Computed values

crystal & case & method & remark & result \\
\hline
reaction Mo(N(CH3)2)* + O* → Mo(CH3NCH2)* + OH* on Mo(110) & - & harmonic transition-state theory on optB88-vdW//rev-vdW-DF2 & the same calculation in rev-vdW-DF2 missed its lab check on barriers & log10 of the forward rate coefficient in s⁻¹ per surface site at 200 °C, for unit coverages of the reactants -3.1; log10 of the forward rate coefficient in s⁻¹ per surface site at 300 °C, for unit coverages of the reactants -0.4; log10 of the forward rate coefficient in s⁻¹ per surface site at 400 °C, for unit coverages of the reactants 1.5; 300 °C reverse rate constant per site at unit coverages, log10(k/s⁻¹) 3.8 \\
the reaction Al(N(CH3)2)2(acac)* → Al(N(CH3)2)2* + acac* on Al/Rh-terminated RhAl(110) & acac: acetylacetonate & harmonic transition-state theory on RPBE//rev-vdW-DF2 & the saddle has no imaginary mode on a rigid slab; the barrier may be too low, as DFT didn't follow the whole path; a much lower path may exist; the reactant is unbound in this method, so this means little & log10 of the forward rate coefficient in s⁻¹ at 200 °C 1.2; log10 of the forward rate coefficient in s⁻¹ at 300 °C 3.6; log10 of the forward rate coefficient in s⁻¹ at 400 °C 5.3 \\
the reaction CH3* → CH2* + H* on Ru(10-15) & - & harmonic transition-state theory on r2SCAN+rVV10//rev-vdW-DF2 & the same calculation in rev-vdW-DF2 missed its lab check on barriers & log10 of the forward rate coefficient in s⁻¹ at 200 °C 7.7; log10 of the forward rate coefficient in s⁻¹ at 300 °C 8.6; log10 of the forward rate coefficient in s⁻¹ at 400 °C 9.3; 300 °C reverse rate constant per site at unit coverages, log10(k/s⁻¹) 6.2 \\
the reaction Ni(tmeda)Cl2* + SiI3* → Ni(tmeda)Cl* + SiClI3* on Si-terminated NiSi2(111) & tmeda: tetramethylethylenediamine & harmonic transition-state theory on r2SCAN+rVV10//rev-vdW-DF2 & the same calculation in rev-vdW-DF2 missed its lab check on barriers; the path may rise further; only an estimate, as no saddle converged & log10 of the forward rate coefficient in s⁻¹ per surface site at 200 °C, for unit coverages of the reactants 1.2; log10 of the forward rate coefficient in s⁻¹ per surface site at 300 °C, for unit coverages of the reactants 3.1; log10 of the forward rate coefficient in s⁻¹ per surface site at 400 °C, for unit coverages of the reactants 4.4; 300 °C reverse rate constant per site at unit coverages, log10(k/s⁻¹) 1.7 \\
reaction AlH(N(CH3)2)2* → Al(N(CH3)2)2* + H* on Al/Sc-terminated Al3Sc(111) & - & harmonic transition-state theory on RPBE//rev-vdW-DF2 & - & log10 of the forward rate coefficient in s⁻¹ at 200 °C 10.6; log10 of the forward rate coefficient in s⁻¹ at 300 °C 11.1; log10 of the forward rate coefficient in s⁻¹ at 400 °C 11.5; 300 °C reverse rate constant per site at unit coverages, log10(k/s⁻¹) 8.9; log10 of the reactive sticking coefficient at 300 °C -0.1 \\
the reaction SiI2N(C(CH3)(NCH3))(CH3)* → Me-amd* + SiI2* on Ni/Si-terminated NiSi(111) & Me-amd: N,N'-dimethylacetamidinate & harmonic transition-state theory on optB88-vdW//rev-vdW-DF2 & the same calculation in rev-vdW-DF2 missed its lab check on barriers; only an estimate, as no saddle converged & log10 of the forward rate coefficient in s⁻¹ at 200 °C 7.9; log10 of the forward rate coefficient in s⁻¹ at 300 °C 8.7; log10 of the forward rate coefficient in s⁻¹ at 400 °C 9.3 \\
Al(CH$_3$)F$_2$* dissociation to AlF$_2$* + CH$_3$* on RuAl(100)-Al & - & harmonic transition-state theory on optB88-vdW//rev-vdW-DF2 & the same calculation in rev-vdW-DF2 missed its lab check on barriers & log10 of the forward rate coefficient in s⁻¹ at 200 °C -2.3; log10 of the forward rate coefficient in s⁻¹ at 300 °C 0.4; log10 of the forward rate coefficient in s⁻¹ at 400 °C 2.3; 300 °C reverse rate constant per site at unit coverages, log10(k/s⁻¹) 6.0; log10 of the reactive sticking coefficient at 300 °C 0.0 \\
reaction between adsorbed Al(CH3CH(CH2)CH3)3I and adsorbed TiI3 that yields adsorbed Al(CH3CH(CH2)CH3)2I and adsorbed Ti(CH3CH(CH2)CH3)I3 on the Al-terminated (110) surface of Al3Ti & - & harmonic transition-state theory on RPBE//rev-vdW-DF2 & only an estimate, as no saddle converged & log10 of the forward rate coefficient in s⁻¹ per surface site at 200 °C, for unit coverages of the reactants -6.3; log10 of the forward rate coefficient in s⁻¹ per surface site at 300 °C, for unit coverages of the reactants -3.2; log10 of the forward rate coefficient in s⁻¹ per surface site at 400 °C, for unit coverages of the reactants -1.1; 300 °C reverse rate constant per site at unit coverages, log10(k/s⁻¹) 0.2 \\
reaction ZrCpCl2* → ZrCpCl* + Cl* on Si-terminated ZrSi2(021) (axes c < a < b) & - & harmonic transition-state theory on RPBE//rev-vdW-DF2 & - & log10 of the forward rate coefficient in s⁻¹ at 200 °C 4.4; log10 of the forward rate coefficient in s⁻¹ at 300 °C 5.8; log10 of the forward rate coefficient in s⁻¹ at 400 °C 6.9; 300 °C reverse rate constant per site at unit coverages, log10(k/s⁻¹) 5.7 \\
HfSi(210) surface reaction SiCl$_4$* → SiCl$_3$* + Cl* (Si-terminated slab, cell edges b < c < a) & - & harmonic transition-state theory on rev-vdW-DF2 & this method missed its lab check on barriers; the saddle is mainly another motion than the bond's breaking & log10 of the forward rate coefficient in s⁻¹ at 200 °C 10.1; log10 of the forward rate coefficient in s⁻¹ at 300 °C 10.5; log10 of the forward rate coefficient in s⁻¹ at 400 °C 10.8; 300 °C reverse rate constant per site at unit coverages, log10(k/s⁻¹) -9.4; log10 of the reactive sticking coefficient at 300 °C -0.4 \\
the reaction CH3C(CH3)(O)NC(CH3)N* → CH3C(CH3)NC(CH3)N* + O* on Cu(111) & - & harmonic transition-state theory on RPBE//rev-vdW-DF2 & - & log10 of the forward rate coefficient in s⁻¹ at 200 °C 4.6; log10 of the forward rate coefficient in s⁻¹ at 300 °C 6.0; log10 of the forward rate coefficient in s⁻¹ at 400 °C 7.1; 300 °C reverse rate constant per site at unit coverages, log10(k/s⁻¹) 3.4 \\
the reaction Co(tmeda)Cl* → CoCl* + tmeda* on Si-terminated CoSi2(111) & tmeda: tetramethylethylenediamine & harmonic transition-state theory on RPBE//rev-vdW-DF2 & only an estimate, as no saddle converged & log10 of the forward rate coefficient in s⁻¹ at 200 °C 11.6; log10 of the forward rate coefficient in s⁻¹ at 300 °C 11.8; log10 of the forward rate coefficient in s⁻¹ at 400 °C 12.0; 300 °C reverse rate constant per site at unit coverages, log10(k/s⁻¹) 9.7 \\
the reaction CNH* → NH* + C* on Si-terminated C49-TiSi2(021) (axes a < c < b) & - & harmonic transition-state theory on optB88-vdW//rev-vdW-DF2 & the same calculation in rev-vdW-DF2 missed its lab check on barriers & log10 of the forward rate coefficient in s⁻¹ at 200 °C 6.5; log10 of the forward rate coefficient in s⁻¹ at 300 °C 7.7; log10 of the forward rate coefficient in s⁻¹ at 400 °C 8.5; 300 °C reverse rate constant per site at unit coverages, log10(k/s⁻¹) -4.9 \\
the reaction AlCl2F* → AlClF* + Cl* on Al/Co-terminated CoAl(110) & - & harmonic transition-state theory on optB88-vdW//rev-vdW-DF2 & the same calculation in rev-vdW-DF2 missed its lab check on barriers & log10 of the forward rate coefficient in s⁻¹ at 200 °C 11.7; log10 of the forward rate coefficient in s⁻¹ at 300 °C 11.9; log10 of the forward rate coefficient in s⁻¹ at 400 °C 12.0; 300 °C reverse rate constant per site at unit coverages, log10(k/s⁻¹) 10.0; log10 of the reactive sticking coefficient at 300 °C 0.0 \\
COOH(ads) → CO$_2$(ads) + H(ads) on Al-terminated γ-TiAl(110) & - & harmonic transition-state theory on RPBE//rev-vdW-DF2 & - & log10 of the forward rate coefficient in s⁻¹ at 200 °C 6.0; log10 of the forward rate coefficient in s⁻¹ at 300 °C 7.3; log10 of the forward rate coefficient in s⁻¹ at 400 °C 8.1; 300 °C reverse rate constant per site at unit coverages, log10(k/s⁻¹) -1.9 \\
SiClCH3* -> SiCH3* + Cl* on IrSi(011) with Si termination, in the b < a < c setting & - & harmonic transition-state theory on rev-vdW-DF2 & this method missed its lab check on barriers & log10 of the forward rate coefficient in s⁻¹ at 200 °C 10.0; log10 of the forward rate coefficient in s⁻¹ at 300 °C 10.6; log10 of the forward rate coefficient in s⁻¹ at 400 °C 11.0; 300 °C reverse rate constant per site at unit coverages, log10(k/s⁻¹) 10.1 \\